Calculated properties

## BiAgKCsBr<sub>6</sub> (space group F-43m)
PET-OMAD-S (machine-learned potential) results
volume per atom: 34.7 A^3/atom

## CdZnSeS (space group R3m)
revPBE results
volume per atom: 25.9 A^3/atom

## SnCdPbTeSe<sub>2</sub> (space group Cm)
PET-OMat-S (machine-learned potential) results
volume per atom: 29.9 A^3/atom

## MoWS<sub>3</sub>Se (space group Pm)
PET-OMat-S+D3(BJ) (machine-learned potential) results
volume per atom: 18.1 A^3/atom